First-principles data

Within r2SCAN meta-GGA, rhombohedral W2Ta5 (space group R-3m) is found to have a basal-plane ρ_e-ph at 300 K of 12.92 uOhm cm, a phonon-limited resistivity along the c axis at 300 K of 16.53 uOhm cm, an electron-phonon coupling strength λ of 0.563 and an electron mean free path at 300 K of 5.854 nm.

Within r2SCAN meta-GGA, trigonal WZrN (space group P31m) is found to have a basal-plane ρ_e-ph at 300 K of 45.78 uOhm cm, a phonon-limited resistivity along the c axis at 300 K of 28.66 uOhm cm, an electron-phonon coupling strength λ of 0.389 and an electron mean free path at 300 K of 5.300 nm.

Nb2GaC (space group R3m) was studied in DFT (PBEsol), where its basal-plane ρ_e-ph at 300 K equals 12.96 uOhm cm, its phonon-limited resistivity along the c axis at 300 K equals 65.33 uOhm cm, its electron-phonon coupling strength λ equals 0.341 and its electron mean free path at 300 K equals 8.060 nm.